First-principles data

| compound | space group | system | method | remark | result |
|---|---|---|---|---|---|
| Ti3AgCu4 | Pmm2 | neutral Cu vacancy (next to 4 Cu and 8 Ti), 32-atom cell, from the pure elements | rev-vdW-DF2 | doubtful: it includes the strain energy of another functional's geometry | energy of formation 1.54 eV |
| In2AlAs2Sb | I-4m2 | (100) surface, 8.6 Å film | HISS+SOC | - | computed VBM–CBM gap 1.46 eV |
| ordered Hg0.5Zn0.5Te(100) surface | Pna21, No. 33 | 7.7-Å-thick slab | HISS | - | computed VBM–CBM gap 2.12 eV |
| cesium chromium selenide CsCr5Se8 | C2/m, No. 12 | neutral native Cr interstitial, 28 atoms per supercell | DFT-PBEsol | doubtful: it relaxed to a cell whose proportions differ from the given one's by over 8% | M_tot per cell 34.66 μ_B; largest local spin magnetic moment μ_spin 3.403 μ_B |
| RaFAt | P4/nmm | O substituting for F, 1 in 8 | DFT-PBEsol | - | substitution energy E_sub 3.52 eV |
| strontium nickel tin germanide SrNiSn2Ge | I4mm, No. 107 | neutral Ni antisite on the Ge site, relative to the pure elements, supercell of 25 atoms | AM05 | doubtful: it includes the strain energy of another functional's geometry | energy of formation 1.54 eV |
| SrSiV2O8 | P-3, No. 147 | neutral O-site vacancy (3-fold site), relative to the pure elements, supercell of 36 atoms | DFT-PBEsol | - | energy of formation 4.87 eV |
| MnFe2Ni | P4mm | (110) surface, 5.2 Å film | DFT-HSE06 | - | D(E) averaged from about 0.2 eV below to about 0.2 eV above E_F 0.208 states/eV per atom; spin polarisation in the vicinity of the Fermi level 19.20 %; largest local spin magnetic moment μ_spin 4.140 μ_B |
| ordered In0.375Al0.625P | R3m, No. 160 | neutral native Al interstitial, 48 atoms per supercell | DFT-r2SCAN | doubtful | M_tot per cell 0.086 μ_B; largest local spin magnetic moment μ_spin 0.003 μ_B |
| Ni5Al intermetallic | Pmmn, No. 59 | - | HSEsol | - | computed VBM–CBM gap 0.00 eV |
| Ca2NiTe4O10Cl2 | P-1 | neutral Te vacancy (3-fold site), 38-atom cell | M08-HX | doubtful | computed largest E_g near the Fermi energy 4.383 eV |
| magnesium scandium sulfide MgScS2 | R-3m, No. 166 | - | DFT-r2SCAN | - | D(E) averaged from about 0.2 eV below to about 0.2 eV above E_F 0.425 states/eV per atom; average v_F 4.602 10⁵ m/s |
| cadmium mercury zinc telluride CdHg2ZnTe4 | P1, No. 1 | neutral Cd antisite on the Hg site (site 1 of 2), relative to the pure elements, supercell of 32 atoms | PET-MAD-S 1.6 (machine-learned potential) | - | energy of formation -0.73 eV |
| SiC2N4 | Pn-3m | Ag substituting for Si, 1 in 4 | PBE0 | doubtful: the cell isn't fully relaxed | computed largest E_g near the Fermi energy 3.341 eV; M_tot per cell 1 μ_B; largest local spin magnetic moment μ_spin 0.097 μ_B |
| Y4GaTeSe2 | P2/m | - | DFT-r2SCAN | - | unit-cell edge length a 7.248 Å; b lattice parameter 4.131 Å; c lattice constant 7.348 Å |
| Fe2PdAl2B2 | Cmmm | - | PET-OMat-S (machine-learned potential) | - | lowest zone-center optical phonon frequency (negative if imaginary) 96.91 cm^-1 |
| zirconium nickel germanide ZrNi6Ge6 | P-31m, No. 162 | Al substituting for Ge (site 2 of 3), substituted fraction x = 1/18 | DFT-r2SCAN | - | unit-cell edge length a 5.065 Å; c lattice constant 7.765 Å; doped-site bond distance d_avg, averaged over the 6 nearest neighbours 2.462 Å; atomic volume change ΔΩ/Ω_0 -0.106 % |
| Zr2Ti6Si7Ge | Cm, No. 8 | neutral Ti-site vacancy (site 4 of 5), relative to the pure elements, supercell of 32 atoms | r2SCAN+SOC | doubtful: it includes the strain energy of another functional's geometry | energy of formation 3.37 eV |
| tin niobium oxide SnNb2O6 | C2/c, No. 15 | (001) slab, 5.6-Å-thick slab | optPBE-vdW | doubtful: the cells may differ in a second way, such as a distortion that only some of them made, so their differences needn't come from the stated change | computed lowest direct bandgap 3.103 eV |
| magnesium cadmium zinc oxide Mg4CdZn3O8 | P3m1, No. 156 | neutral Cu at an interstitial site, 48 atoms per supercell | DFT-r2SCAN | - | computed largest E_g near the Fermi energy 1.488 eV; computed occupied-unoccupied gap 0.000 eV |
| Sc4Pt2AuAg intermetallic | R-3m, No. 166 | neutral Pt antisite on the Au site, relative to the pure elements, supercell of 32 atoms | r2SCAN+SOC | doubtful: it includes the strain energy of another functional's geometry | energy of formation -0.85 eV |
| Fe3Co intermetallic | P4/nmm, No. 129 | (100) slab, 8.4-Å-thick slab | DFT-r2SCAN | - | electron work function 3.79 eV |
| FeCoMn4 intermetallic | P21/m, No. 11 | - | PET-OMat-S (machine-learned potential) | - | E_form 0.01 eV atom⁻¹ |
| In5AlAs3Sb3 | Pm, No. 6 | neutral In antisite on the As site (site 1 of 3), relative to the pure elements, supercell of 24 atoms | DFT-PBEsol | doubtful | energy of formation 1.42 eV |